DFT results

The reaction Co* + 2 Cl* + 2 PEt3(g) → Co vacancy + CoCl2(PEt3)2(g) at a top Co atom (originally bonded to 5 Cl) on CoCl2(10-14) (1.49 nm² cell) was studied in rev-vdW-DF2//r2SCAN+rVV10 (remark: not checked against measurements; another spin state is close in energy; its electronic state is in doubt), where its overall reaction energy per removed atom equals -0.91 eV.
Within harmonic transition-state theory on rev-vdW-DF2, *HCOOH → *HCOO + *H on CO*-precovered Ru(0001), 9.8 CO* nm⁻² (in-plane cell area 1.02 nm²) (remark: this method missed its lab check on clean surfaces' barriers) is found to have a log10(k1/s⁻¹), forward step, T = 200 °C of 6.2, a log10(k1/s⁻¹), forward step, T = 300 °C of 7.3, a log10(k1/s⁻¹), forward step, T = 400 °C of 8.1 and a log10 kb (s⁻¹ per site, unit coverages) at 300 °C of 3.4.
Within ωB97M-V//ωB97X-D3(BJ), the gas-phase ion-pair formation e⁻ + SiH3(StBu) → SiH3⁻ + StBu⁺ (rearranged) + e⁻ (remark: not checked against measurements) is found to have a thermodynamic threshold energy at 0 K of 8.51 eV.
Within DFT-PBEsol, rutile TiO2 with 2 Ti replaced by Zn and 4 by Ta in a supercell of 12 formula units (lowest arrangement found, stress-free, space group Cmm2, the ideal rutile cell's axes a ≤ b) (remark: the same calculation in r2SCAN+rVV10 missed its lab check; undoped rutile TiO2 comes out much too soft) is found to have a wavenumber of the soft transverse optical phonon polarised along a of 148 1/cm, a soft phonon frequency for polarization along b of 148 1/cm, a c-axis soft-mode frequency of 122 1/cm, a relative contribution of the soft mode to the lattice dielectric constant along a of 0.54, a soft-mode fraction of the ionic dielectric constant along b of 0.54 and a soft-mode fraction of the ionic dielectric constant along c of 0.17.